compound	case	method	remark	result
gaseous BBr3(CO)	name: tribromo(carbonyl)boron	G0W0@ωB97X-D3(BJ)//ωB97X-D3(BJ)	not checked against measurements	BE of occupied level 9 (levels counted from the highest, degeneracies grouped) 21.7 eV; BE of occupied level 10 (levels counted from the highest, degeneracies grouped) 24.1 eV; BE of occupied level 11 (levels counted from the highest, degeneracies grouped) 25.5 eV; BE of occupied level 12 (levels counted from the highest, degeneracies grouped) 37.9 eV
gaseous AsFBr2	name: dibromofluoroarsine	G0W0@ωB97X-D3(BJ)//ωB97X-D3(BJ)	not checked against measurements	BE of occupied level 9 (levels counted from the highest, degeneracies grouped) 20.3 eV; BE of occupied level 10 (levels counted from the highest, degeneracies grouped) 24.6 eV; BE of occupied level 11 (levels counted from the highest, degeneracies grouped) 25.5 eV; BE of occupied level 12 (levels counted from the highest, degeneracies grouped) 36.8 eV
gaseous PF2Br	name: bromodifluorophosphine	G0W0@ωB97X-D3(BJ)//ωB97X-D3(BJ)	not checked against measurements	BE of occupied level 9 (levels counted from the highest, degeneracies grouped) 21.7 eV; BE of occupied level 10 (levels counted from the highest, degeneracies grouped) 25.5 eV; BE of occupied level 11 (levels counted from the highest, degeneracies grouped) 38.2 eV; BE of occupied level 12 (levels counted from the highest, degeneracies grouped) 39.1 eV
gaseous NCl2Br	name: bromodichloroamine	G0W0@ωB97X-D3(BJ)//ωB97X-D3(BJ)	not checked against measurements	BE of occupied level 9 (levels counted from the highest, degeneracies grouped) 22.0 eV; BE of occupied level 10 (levels counted from the highest, degeneracies grouped) 25.6 eV; BE of occupied level 11 (levels counted from the highest, degeneracies grouped) 26.4 eV; BE of occupied level 12 (levels counted from the highest, degeneracies grouped) 30.7 eV
gaseous CHF2CF2CHF2	name: 1,1,2,2,3,3-hexafluoropropane	G0W0@ωB97X-D3(BJ)//ωB97X-D3(BJ)	not checked against measurements	BE of occupied level 9 (levels counted from the highest, degeneracies grouped) 20.1 eV; BE of occupied level 10 (levels counted from the highest, degeneracies grouped) 20.6 eV; BE of occupied level 11 (levels counted from the highest, degeneracies grouped) 21.0 eV; BE of occupied level 12 (levels counted from the highest, degeneracies grouped) 22.7 eV; BE of occupied level 13 (levels counted from the highest, degeneracies grouped) 24.6 eV; BE of occupied level 14 (levels counted from the highest, degeneracies grouped) 26.7 eV
gaseous AsO2Cl	name: chlorodioxoarsenic	G0W0@ωB97X-D3(BJ)//ωB97X-D3(BJ)	not checked against measurements	BE of occupied level 9 (levels counted from the highest, degeneracies grouped) 27.2 eV; BE of occupied level 10 (levels counted from the highest, degeneracies grouped) 30.2 eV; BE of occupied level 11 (levels counted from the highest, degeneracies grouped) 31.6 eV